Task: estimate the HSE06 ΔSCF result for the mean line of the regular In atoms inside the InAs in a stack of HfO2 on In-terminated InAs(001) (remark: one small model of the interface).
Answer: In 3d core-level shift vs. InCl3 gas (solid BE from the InAs VBM, gas BE from the vacuum level) -9.49 eV